{"formula": "Ir4Fe", "sg": "R-3m", "xc": "PBEsol+SOC", "density of states within about 0.2 eV of the Fermi energy [states/eV per atom]": 1.017, "maximum local spin moment [μ_B]": 2.504, "largest magnitude of the atomic orbital moment μ_L [μ_B]": 0.102}
{"formula": "PoAlGaTe4", "sg": "I-4", "xc": "DFT-LDA", "calculated smallest direct gap [eV]": 1.415}
{"formula": "Mg2Y3Lu", "sg": "P4/mmm", "xc": "r2SCAN meta-GGA", "formation energy [eV atom⁻¹]": -0.06}
{"formula": "Al4S4TeSe", "sg": "Cm", "xc": "r2SCAN+D3(BJ)", "cell volume per atom [A^3/atom]": 22.6}
{"formula": "Al3NiMg2", "sg": "P6_3/mmc", "xc": "EAM (force field)", "remark": "without LO-TO splitting", "highest optical phonon frequency at Γ [1/cm]": 369}
{"formula": "Pb2Mg2STe2Se", "sg": "Amm2", "xc": "r2SCAN meta-GGA", "remark": "doubtful: the gap is so narrow that the bands may be inverted", "m_h* (harmonic average over directions) [m_e]": 0.192}
{"formula": "InPdHf2", "sg": "P4/mmm", "xc": "r2SCAN meta-GGA", "resistivity–mean free path product in the basal plane [10⁻¹⁶ Ω m²]": 11.78, "ρ_0λ along c [10⁻¹⁶ Ω m²]": 13.49}
{"formula": "InGa2PSb2", "sg": "P3m1", "xc": "r2SCAN meta-GGA", "cell volume per atom [A^3/atom]": 27.9}
{"formula": "In2AlGaSe6", "sg": "P1", "xc": "DFT (PBEsol)", "remark": "doubtful", "static dielectric constant ε_0": 12.1}
{"formula": "AgCuTi4", "sg": "P4/mmm", "xc": "r2SCAN meta-GGA", "formation energy [eV atom⁻¹]": -0.09}
{"formula": "KCP", "sg": "Cc", "xc": "LAK", "CBM effective mass [m_e]": 0.92}
{"formula": "InFrS2", "sg": "C2/c", "xc": "DFT (PBEsol)", "static dielectric constant ε_0": 9.5}
{"formula": "Mn2CaAs2", "sg": "P2_1/m", "xc": "PBEsol+DMFT", "highest long-lived on-site d-electron moment in the paramagnetic (PM) phase [μ_B]": 2.525, "largest instantaneous d-shell moment m_inst [μ_B]": 2.998}
{"formula": "AlWMo", "sg": "Fmm2", "xc": "vdW-DF", "density of states within about 0.2 eV of the Fermi energy [states/eV per atom]": 0.767}
{"formula": "Cr5Mo", "sg": "C2/m", "xc": "DFT (PBEsol)", "formation energy [eV atom⁻¹]": 0.06}
{"formula": "In4GaP4Bi", "sg": "Imm2", "xc": "HSE06 hybrid DFT", "cell volume per atom [A^3/atom]": 26.7}
{"formula": "In2Zr2N", "sg": "R-3m", "xc": "r2SCAN meta-GGA", "density of states within about 0.2 eV of the Fermi energy [states/eV per atom]": 0.446, "direction-averaged Drude plasma frequency [eV]": 4.160, "Drude ħω_p (ab-plane component) [eV]": 4.504, "ħω_p,c [eV]": 3.368, "directionally averaged resistivity–mean free path product [10⁻¹⁶ Ω m²]": 16.88, "resistivity–mean free path product in the basal plane [10⁻¹⁶ Ω m²]": 16.02}
{"formula": "Hg3Cd2S3Se2", "sg": "Imm2", "case": "+2.4% (001) biaxial strain, out-of-plane dimension fixed", "xc": "Stillinger-Weber (force field)", "lowest optical phonon frequency at Γ (imaginary shown as negative) [1/cm]": 43.41}
{"formula": "KrH2", "sg": "P42/mnm", "xc": "r2SCAN+rVV10", "remark": "doubtful", "cell volume per atom [A^3/atom]": 27.6}
{"formula": "ZrNiCuAl", "sg": "P-6m2", "xc": "DFT (PBEsol)", "polycrystalline transverse sound velocity [km s⁻¹]": 3.205, "Debye temperature Θ_D from the average sound velocity [K]": 435.7}
{"formula": "In2Ni3Ge", "sg": "P6/mmm", "xc": "OFR2", "density of states within about 0.2 eV of the Fermi energy [states/eV per atom]": 0.554}
{"formula": "AlIn4P4Sb", "sg": "R3m", "xc": "r2SCAN meta-GGA", "remark": "without LO-TO splitting", "highest optical phonon frequency at Γ [1/cm]": 430}
{"formula": "AlYCO", "sg": "R-3m", "xc": "DFT (PBEsol)", "cell volume per atom [A^3/atom]": 13.2}
{"formula": "Co3Fe2Mn", "sg": "P4/mmm", "case": "biaxially strained by -2.4% in the (110) plane", "xc": "MEAM (force field)", "remark": "without LO-TO splitting", "highest optical phonon frequency at Γ [1/cm]": 319}